First-principles data

r²SCAN predicts that a neutral S vacancy (V_{S}) in Lu2O2S in No. 164 (30-atom supercell, referenced to the pure elements) has a defect formation energy of 5.09 eV.